We ran HISS on SrMgZnAgSi$_2$ (Cm) (remark: doubtful: it includes the strain energy of another functional's geometry) and found that its mixing enthalpy with respect to P$\bar{3}$m1 SrMgAg$_2$Si$_2$ and P$\bar{3}$m1 SrMgZn$_2$Si$_2$ is 17.12 meV atom⁻¹.